According to HISS, Pd2InCu3 (P4/mmm) has a volume of 14.5 Å3/atom.
At the r²SCAN0 level, ordered Sn0.125Si0.875 (Cm) shows a volume of 21.5 Å3/atom.
At the MS-B86bl level, Pt2Ni2CuRu3 (Fmmm) (+2% biaxial strain in the (001) plane, other dimensions held) shows a density of states within about 0.2 eV of the Fermi energy of 1.550 states/eV per atom.
According to PET-OMat-S (machine-learned potential), Cd7Sn3 (C2/m) has a K_0 of 43 GPa.
At the SevenNet-0 (machine-learned potential) level, YZn2 (Imma) shows a Voigt–Reuss–Hill shear modulus of 13.08 GPa, a Hill Young's modulus E_H of 36.68 GPa, a max. Γ phonon freq. (computed cell) of 162.8 cm-1, a Voigt-Reuss-Hill Poisson ratio ν_VRH of 0.402, an isotropic aggregate V_P of 3.643 km/s and a transverse wave speed c_T in a polycrystalline solid of 1.475 km/s.
At the DFT-PBEsol level, Ba3S2Se (P-3m1) shows a K_0 of 44 GPa.
At the DFT (r2SCAN) level, MnZnO2 (P-4m2) shows a net magnetization of 1.25 μ_B/atom.
Experimentally, unstrained ZnO (P63mc) has a band gap of 3.34 eV. According to DD-PBE0, zincite (ZnO) (+1.5% shear strain between [0001] and [11-20]) has a theoretical energy band gap of 2.41 eV.
According to PET-MAD-S 1.6 (machine-learned potential), In3Al (Cmmm) (remark: without LO-TO splitting) has an ω_max(Γ) of 162 cm-1.
According to HLE17, ZnGa4As4S (R3m) has a hole eff. mass (directional harmonic avg.) of 0.157 m_0.
According to DFT (r2SCAN), NaAgGa2O4 (R-3m) (1 + 1 superlattice) has an E_f of -1.60 eV per atom.
At the DFT (r2SCAN) level, TiV2CN2 (P-3m1) (on the lattice of TiNb2CN2) shows an avg. NN distance r_NN of 2.140 angstrom and a V-site bond length averaged over the 6 nearest neighbours of 2.206 angstrom.
At the DFT (r2SCAN) level, Ba2CoGa (R3m) shows a volume of 35.6 Å3/atom.
According to DFT-PBEsol, Pd2AuZn3 (P4/mmm) (at 2.5 GPa) has a volume of 14.0 Å3/atom.
At the DFT (r2SCAN) level, YTa2Ga4 (I4/mmm) shows a volume of 17.8 Å3/atom.
According to mBEEF, Sn2SiC (P3m1) (+2% uniaxial strain along [0001], other dimensions held) has a density of states within about 0.2 eV of the Fermi energy of 0.122 states/eV per atom, a strain energy E_s of 4.033 meV/atom and a σ_uniaxial (tensile > 0) of 3.626 GPa.